Calculated properties

hydroxylated α-Al2O3(0001), with 15.3 bridging OH per nm², Al atom (in C3H8AlO2; bonded to 2 O, and to 3 O of the surface) of the adsorbed product of the step O-AlMe(OiPr)* + H2O → O-Al(OH)(OiPr)* + CH4 (earlier: AlMe2(OiPr) monomer binds at O-H and loses Me as CH4), coverage 0.73 per nm²; HSE06 ΔSCF on r²SCAN+rVV10 geometries (remark: not checked against measurements; the product may have lower forms); Al 2p3/2 XPS chemical shift with respect to Al bound to O and 2 C in gas-phase dimethylaluminium isopropoxide -1.75 eV
bare RuAl(110), surface Al atom (bonded to 6 Ru and 3 Al, and to Cl of the adsorbate; level with the adsorbate-free surface's top heavy atom) beside reacted ClF3 (split into Cl (on Al and Ru), F (on Al and Ru) and 2 × F (on Al)), coverage 1.00 per nm²; PBEsol ΔSCF on r²SCAN+rVV10 geometries (remark: its lab check passed, but had no case like this; other products may be lower); Al 2p3/2 binding energy shift relative to the substrate peak 0.64 eV
bare NiAl(110) surface, surface Al atom (bonded to 6 Ni and 4 Al, and to O of the adsorbate; 0.1 Å above the adsorbate-free surface's top heavy atom; one of 4 alike) beside reacted O2 (split into 2 × O (on Al and Ni)), adsorbed at an areal density of 1.08/nm²; RPBE ΔSCF on r²SCAN+rVV10 geometries (remark: its lab check passed, but had no case like this; other products may be lower); Al 2p3/2 binding energy shift relative to the substrate peak 0.27 eV
OH/H-terminated Si(100)-(2×1) (one of each per dimer, all OH on the same side of the dimer row), Al atom (bonded to O and 2 C, and to O of the surface) of intact adsorbed AlMe2(OiPr), adsorbed at an areal density of 0.85/nm²; PBEsol ΔSCF on r²SCAN+rVV10 geometries (remark: not checked against measurements); Al 2p3/2 XPS chemical shift with respect to Al bound to O and 2 C in gas-phase dimethylaluminium isopropoxide -2.10 eV
amorphous SiO2 with 4.1 Si-CH3 per nm², Al atom (bonded to 3 C, and to O of the surface) of intact adsorbed AlEt3, coverage 0.69 per nm²; r²SCAN ΔSCF on r²SCAN+rVV10 geometries (remark: not checked against measurements; one small patch, and a learned potential made the glass; at best metastable, as a reacted form is lower); aluminum 2p3/2 binding energy minus that of aluminum bonded to 3 carbon atoms in gaseous AlEt3 -1.93 eV; initial-state part of the Al 2p3/2 shift (relative to Al bonded to 3 C in gaseous AlEt3) -1.12 eV; final-state (screening) part of the Al 2p3/2 shift (relative to Al bonded to 3 C in gaseous AlEt3) -0.81 eV
hydroxylated monoclinic HfO2(-111), with 2.3 terminal OH and 2.3 bridging OH per nm², Al atom (bonded to 3 C, and to 2 O of the surface) of intact adsorbed AlMe3, coverage 0.76 per nm²; PBEsol ΔSCF on r²SCAN+rVV10 geometries (remark: not checked against measurements); core-level shift (CLS) of Al 2p3/2 relative to aluminum coordinated to 3 C in the free AlMe3 molecule -1.23 eV
bare AlN(101̄0) surface, surface Al atom (bonded to 3 N, and to F of the adsorbate; 0.2 Å below the adsorbate-free surface's top heavy atom; one of 2 alike) beside intact adsorbed SiF4, adsorbed at an areal density of 1.08/nm²; PBEsol ΔSCF on r²SCAN+rVV10 geometries (remark: its lab check passed, but had no case like this; at best metastable, as a reacted form is lower); Al 2p3/2 binding energy shift relative to the substrate peak 0.87 eV
pristine copper (111) substrate, Al atom (in C3H11AlN; bonded to 2 H and N, and to 3 Cu of the surface) of reacted AlH3(NMe3) (split into C3H11AlN (on Cu) and H (on Cu)), adsorbed at an areal density of 1.14/nm²; r²SCAN ΔSCF on r²SCAN+rVV10 geometries (remark: not checked against measurements; other products may be lower); core-level Al 2p3/2 binding-energy shift (relative to Al bonded to 3 H and N in gaseous AlH3(NMe3), after adding the adsorbate-free surface's work function) -0.65 eV; initial-state part of the Al 2p3/2 shift (relative to Al bonded to 3 H and N in gaseous AlH3(NMe3), after adding the adsorbate-free surface's work function) 2.47 eV; final-state (screening) part of the Al 2p3/2 shift (relative to Al bonded to 3 H and N in gaseous AlH3(NMe3), after adding the adsorbate-free surface's work function) -3.12 eV
bare Ru(0001), Al atom (bonded to 3 Cl, and to 3 Ru of the surface) of intact adsorbed AlCl3, coverage 0.99 per nm²; RPBE ΔSCF on r²SCAN+rVV10 geometries (remark: not checked against measurements; at best metastable, as a reacted form is lower); shift in Al 2p3/2 core ionisation energy (binding energy plus adsorbate-free surface work function) relative to aluminum attached to 3 Cl in AlCl₃ gas -4.01 eV
bare (0001) β-Si₃N₄, Al atom (bonded to 3 Cl, and to N of the surface) of intact adsorbed AlCl3, adsorbed at an areal density of 0.67/nm²; PBEsol ΔSCF on r²SCAN+rVV10 geometries (remark: not checked against measurements; the surface is metastable, as it has a lower form; at best metastable, as a reacted form is lower); ΔEB(Al 2p3/2) relative to Al bound to 3 Cl in AlCl₃(g) -1.34 eV